Simulation summary

## Ge3Te4 [R-3m, rhombohedral]
vdW-DF results
remark: doubtful: it includes the strain energy of another functional's geometry
E_f: 0.03 eV/atom

## TaCr5 [Cmmm, orthorhombic]
PET-OMat-S (machine-learned potential) results
E_f: 0.06 eV/atom

## TbCu4Au [F-43m, cubic]
PBEsol results
E_f: -0.33 eV/atom

## Cs4AuH3 [Fmmm, orthorhombic], Fmm2 configuration
PBEsol results
E_f: -0.16 eV/atom

## In2S2Te [Immm, orthorhombic]
LDA results
remark: doubtful: it includes the strain energy of another functional's geometry
E_f: -0.41 eV/atom

## ZrMoSi [I4/mmm, tetragonal]
HSE06 results
remark: doubtful: it includes the strain energy of another functional's geometry
E_f: -0.72 eV/atom

## Mg3Cu4Al [I4/mmm]
PBEsol results
E_f: -0.12 eV/atom

## C10Br8 [P21/c]
SOGGA results
remark: doubtful: it includes the strain energy of another functional's geometry
E_f: 0.19 eV/atom